First-principles data

Calculations on the band of the Si-O stretch of OH bonded to Si (mixed with the motion of the slab's own bonds; the lower in wavenumber of 2 such; 5 modes per cell) on α-quartz SiO2(10-10) with 7.6 vicinal silanols per nm² (supercell cross-section 1.3 nm²) with rev-vdW-DF2 (remark: not checked against measurements) yield an infrared intensity per cell for polarization perpendicular to the surface of 19 km/mol.

With DFT-r2SCAN, we obtain for a Zn atom (bonded to 4 O; 2.81 Å from the defect) at an O vacancy holding one H (charge +1; as H on metal; the missing O was bonded to 1 In, 1 Ga and 1 Zn; nearest metals Ga at 1.7 Å, Zn at 2.1 Å, In at 2.3 Å, Zn at 2.8 Å and Zn at 3.0 Å) in amorphous InGaZnO4 (remark: such values missed their lab check; a learned potential made the glass) a C_Q(⁶⁷Zn) of -17.1 MHz and an asymmetry ηQ of the quadrupole coupling tensor of 0.78.

Calculations on the CHCHC(O)CHC* + O* → CCHC(O)CHC* + OH* step on the (0001) surface of Ru with harmonic transition-state theory on RPBE//rev-vdW-DF2 yield a base-10 logarithm of the per-site forward rate constant in s⁻¹ at 200 °C and unit coverages of -1.3, a base-10 logarithm of the per-site forward rate constant in s⁻¹ at 300 °C and unit coverages of 1.3, a base-10 logarithm of the per-site forward rate constant in s⁻¹ at 400 °C and unit coverages of 3.1 and a 300 °C reverse rate constant per site at unit coverages, log10(k/s⁻¹) of 4.4.

Calculations on an unsupported 6-cation-layer HfO₂ (100) slab cleaved from the antipolar Pbca phase (indexed with a = 10.0 Å, b = 5.2 Å, c = 5.0 Å, O adatoms in a peroxo configuration, 1 per 26 Å² cell on each face) with HSE06 on r2SCAN+rVV10 geometries (remark: not checked against measurements) yield a surface energy (mean of both faces, relative to the crystal and free O2 at 0 K) of 2.10 J/m², an energy above the monoclinic bulk (space group P21/c), with O₂ referenced to the free molecule at 0 K of 631.8 meV per cation, a bulk energy difference ΔE, parent phase minus monoclinic (P21/c) phase of 57.8 meV per cation, an adsorption energy per O atom as peroxide, relative to the bare film and O₂ (negative if favorable) of 0.242 eV, an abs. face-to-face vacuum-level offset of 0.00 eV and a Δ(E_vac − E_VBM) relative to the bare film (bulk VBM, mean of the two faces) of -0.02 eV.